Calculated properties

HfCdN2 (space group #141)
functional: DFT (PBEsol)
absorption edge at α = 10 μm⁻¹: 2.662 eV
R(589 nm): 31.81 %
real refractive index (589 nm): 3.578
589 nm extinction coefficient: 0.172
real refractive index (193 nm): 2.643
193 nm extinction coefficient: 1.649

Pb2AlTaO6 (space group P4/mmm)
functional: HSE06 hybrid DFT
absorption edge at α = 10 μm⁻¹: 4.400 eV
R(589 nm): 17.63 %
real refractive index (589 nm): 2.448
589 nm extinction coefficient: 0.000
real refractive index (193 nm): 2.463
193 nm extinction coefficient: 2.029

BiSrO3 (space group #14), (010) plane strained biaxially by +3%, remaining dimensions unchanged
functional: HSE06 hybrid DFT
absorption edge at α = 10 μm⁻¹: 1.960 eV
R(589 nm): 42.28 %
real refractive index (589 nm): 3.867
589 nm extinction coefficient: 1.764
real refractive index (193 nm): 2.269
193 nm extinction coefficient: 1.199

CP2OSe2 (space group #19)
functional: MS1
absorption edge at α = 10 μm⁻¹: 1.435 eV
R(589 nm): 19.67 %
real refractive index (589 nm): 2.346
589 nm extinction coefficient: 0.697
real refractive index (193 nm): 1.919
193 nm extinction coefficient: 1.018

SrPbAsBr (space group #160)
functional: r2SCAN+rVV10
absorption edge at α = 10 μm⁻¹: 2.296 eV
R(589 nm): 29.79 %
real refractive index (589 nm): 3.382
589 nm extinction coefficient: 0.259
real refractive index (193 nm): 0.905
193 nm extinction coefficient: 1.770

nitrogen (space group #194), pressurized to 0.5 GPa
functional: r2SCAN+D3(BJ)
absorption edge at α = 10 μm⁻¹: 8.061 eV
R(589 nm): 3.241 %
real refractive index (589 nm): 1.439
589 nm extinction coefficient: 0.000
real refractive index (193 nm): 1.585
193 nm extinction coefficient: 0.000
expt.: N2 (solid) at ambient pressure: refractive index 1.22 (at 488 nm, 60 K)

InAl3S4 (space group P63mc)
functional: HSE06+D3(BJ)
absorption edge at α = 10 μm⁻¹: 3.510 eV
R(589 nm): 18.95 %
real refractive index (589 nm): 2.542
589 nm extinction coefficient: 0.000
real refractive index (193 nm): 2.628
193 nm extinction coefficient: 1.741

AlCoNbLi (space group #216)
functional: HSE06 hybrid DFT
absorption edge at α = 10 μm⁻¹: 1.769 eV
R(589 nm): 55.62 %
real refractive index (589 nm): 6.440
589 nm extinction coefficient: 1.642
real refractive index (193 nm): 1.690
193 nm extinction coefficient: 2.081

YLa3Mg2O8 (space group #38)
functional: HSE06 hybrid DFT
absorption edge at α = 10 μm⁻¹: 6.060 eV
R(589 nm): 12.95 %
real refractive index (589 nm): 2.124
589 nm extinction coefficient: 0.000
real refractive index (193 nm): 3.073
193 nm extinction coefficient: 0.397

CaLa2HfO6 (space group P-6m2)
functional: mBEEF
absorption edge at α = 10 μm⁻¹: 4.881 eV
R(589 nm): 11.81 %
real refractive index (589 nm): 2.047
589 nm extinction coefficient: 0.010
real refractive index (193 nm): 2.596
193 nm extinction coefficient: 1.066

CuBSSe (space group #9), (100) plane strained biaxially by -0.8%
functional: sX-LDA
absorption edge at α = 10 μm⁻¹: 3.565 eV
R(589 nm): 24.39 %
real refractive index (589 nm): 2.951
589 nm extinction coefficient: 0.000
real refractive index (193 nm): 2.167
193 nm extinction coefficient: 1.395

Sc2Ge2O5 (space group P-3m1)
functional: rev-vdW-DF2
remark: doubtful: the k-mesh, or the interpolation on it, may be too coarse
absorption edge at α = 10 μm⁻¹: 2.362 eV